## Hf2Ni3Si4 (110) surface in Cmce, t_film = 7.2 Å
r2SCAN meta-GGA results
surface energy: 2.04 J/m2

## hexagonal close-packed Ru (10-10) surface, t_film = 11.6 Å
DFT (PBEsol) results
surface energy: 3.40 J/m2

## TiS (11-20) surface in P-6m2, t_film = 4.9 Å
PET-OMat-S (machine-learned potential) results
surface energy: 1.36 J/m2

## Li2AgSn2 (001) surface in I4_1/amd, t_film = 9.9 Å
DFT (PBEsol) results
surface energy: 1.09 J/m2

## Y2Sc3N5 in Immm, (010) surface, 7.0 Å film
MACE-MPA-0 (machine-learned potential) results
surface energy: 1.16 J/m2

## Sc3InAlN5 in I4mm, (110) surface, 4.5 Å film
MS2 results
remark: doubtful: it includes the strain energy of another functional's geometry
surface energy: 1.14 J/m2

## ordered Zr0.5Ti0.5O2 (010) surface in Pc, t_film = 9.9 Å
DFT-LDA results
remark: doubtful: it includes the strain energy of another functional's geometry
surface energy: 1.28 J/m2

## Ga3PAs2 (010) surface in Imm2, t_film = 6.0 Å
r2SCAN meta-GGA results
remark: doubtful: it includes the strain energy of another functional's geometry
surface energy: 0.78 J/m2

## In2AlAsSb2 (11-20) surface in P3m1, t_film = 8.8 Å
r2SCAN meta-GGA results
remark: doubtful: it includes the strain energy of another functional's geometry
surface energy: 0.39 J/m2

## NiCuAl (010) surface in Cm, t_film = 6.8 Å
EAM (force field) results
surface energy: 1.58 J/m2

## ordered Sb2Te1.5Se1.5 (010) surface in Cm, t_film = 6.2 Å
DFT-LDA results
surface energy: 0.46 J/m2

## ordered Hf0.5Zr0.5C (11-20) surface in R-3m, t_film = 9.8 Å
PET-OMat-S (machine-learned potential) results
surface energy: 3.15 J/m2